Calculated properties

Crystal & Symmetry & Case & expt. & Method & Remark & Computed band-gap energy [eV] \\
\hline
Ag$_{3}$CoNi$_{4}$ & Cmmm & - & - & HISS & - & 0.00 \\
VTe2 & P63mc & at 0.5 GPa & - & r2SCAN+rVV10 & - & 0.00 \\
Cu2SnBi & P-3m1 & P-3m1 order with 25% unlike pairs & - & N12 & - & 0.00 \\
alpha-oxygen (O) & - & - & - & r2SCAN0 & - & 5.71 \\
orthorhombic Bi$_{2}$Se$_{3}$ & - & +1.5% biaxial strain in the (001) plane & unstrained Bi2Se3 (tetradymite, R-3m): band gap = 0.27 eV (298 K) & HSE & - & 1.41 \\
Mo$_{3}$Sb$_{2}$V$_{3}$ & R32 & - & - & HSE & - & 0.00 \\
C$_{2}$TaTi$_{3}$V$_{2}$ & Pmm2 & - & - & r²SCAN & - & 0.00 \\
BaO$_{8}$Se$_{2}$Tl$_{2}$ & R$\bar{3}$m & +5.4% shear strain between [0001] and [11-20] & - & HSE & - & 5.41 \\
BeMn$_{3}$Te$_{4}$ & P$\bar{4}$m2 & +2.25% uniaxial strain along [110], other dimensions held & - & HSE & doubtful: the k-points may have missed a band edge, or a crossing of bands & 2.66 \\
Cd5Be3S7Te & Cm & -3% uniaxial strain along [010], other dimensions held & - & GGA-PBEsol & - & 1.23 \\
Nb6V & R-3 & - & - & DFT-LDA & - & 0.00 \\
C$_{6}$H$_{4}$F$_{4}$Br$_{2}$Bi$_{2}$ & P$\bar{1}$ & - & - & DFT-LDA & - & 0.70 \\
HfKLaO$_{6}$Ti & F$\bar{4}$3m & - & - & TASK & - & 3.40 \\
triclinic CuO$_{4}$W & - & +2.4% biaxial strain in the (001) plane, other dimensions held & unstrained CuO4W (P-1): band gap = 2.3 eV & MS-PBEl & - & 0.00 \\
Cu3Au-type Cu$_{3}$Pd & - & -1% uniaxial strain along [001] & unstrained Cu3Pd (Fm-3m): band gap = 0 eV (a metal, no gap) & vdW-DF & - & 0.00 \\
CuSb$_{3}$Zr$_{2}$ & P$\bar{4}$m2 & +2% biaxial strain in the (001) plane, other dimensions held & - & DFT-LDA & - & 0.00 \\
C4H10N4Te2 & P-1 & at 4 GPa & - & r2SCAN+D3(BJ)-ATM & - & 2.03 \\
CrCsTe$_{2}$ & R3m & -1% biaxial strain in the (0001) plane & - & HSE & - & 1.00 \\
W2MoSe2Te4 & P3m1 & - & - & r2SCAN+rVV10 & - & 0.20 \\
Ta$_{8}$V & I4/mmm & on the lattice of VMo8 & - & HSE03 & - & 0.00 \\
TaCo4Ge5 & P4/mmm & - & - & optB86b-vdW & - & 0.00 \\
C$_{10}$H$_{6}$O$_{6}$ & C2/c & at 1.5 GPa & - & SOGGA11 & - & 2.36 \\
BaSc2FeO6 & R-3 & +1.5% shear strain between [0001] and [1-100] & - & GGA-PBEsol & - & 0.00 \\
α-Sb$_{2}$Te$_{3}$ & - & +2.4% shear strain between [11-20] and [1-100] & unstrained Sb2Te3 (rhombohedral, R-3m): band gap = 0.3 eV & M06-SX & - & 0.47 \\
ordered CdS$_{0.25}$Se$_{0.25}$Te$_{0.5}$ & I$\bar{4}$2m & - & - & HSE & - & 1.44 \\
AgIn$_{5}$ & I4/mcm & at 2 GPa & - & r2SCAN+D3(BJ) & - & 0.00 \\
C10H8N2S2 & P21/c & at 4 GPa & - & HSE06+D3 & - & 3.25 \\
InYSe2 & Cmme & on the lattice of InYS2 & - & r²SCAN & - & 0.00 \\
C10H4P2S2 & P21/c & - & - & HSE06+D3(BJ) & - & 1.72 \\
orthorhombic CaO$_{3}$V & - & - & - & OFR2 & - & 0.00 \\
α-Ga2O3 & R-3c & +1.2% biaxial strain in the (10-10) plane & unstrained Ga2O3 (α, corundum, R-3c): band gap = 5.1 eV & GLLB-SC & - & 4.74 \\
C$_{6}$Hf$_{5}$V & C2/m & - & - & r²SCAN & - & 0.00 \\